Computed values

compound, symmetry, case, functional, remark, result
ordered Na2Cd0.5Hg0.5SnSe4, P-42m, -, HSE06, -, crystallographic density D_x 5.119 g/cc; mean NN distance 2.738 Å; a-axis length 7.742 Å; length of lattice vector c 6.896 Å; average bond length from Hg to its 4 closest atoms 2.725 Å; average bond length from Cd to its 4 closest atoms 2.709 Å
SrMg2H6, P-31m, "(10-11) surface plane, film 10.0 angstroms in thickness", HSE06, -, slab thickness between the outermost nuclei 8.956 Å; minimum interatomic distance 1.870 Å
ordered Hf0.5Zr1.5TiN2, Cm, -, r²SCAN-L, doubtful: it includes the strain energy of another functional's geometry, mixing enthalpy with respect to C2/m Zr2TiN2 and C2/m Hf2TiN2 -1.123 meV/atom
KScTl2I6, R3, "neutral Cu_i, 30-site supercell", r²SCAN+D3(BJ)-ATM, -, M_tot per cell 1 Bohr magnetons; largest single-site spin moment (m_max) 0.298 Bohr magnetons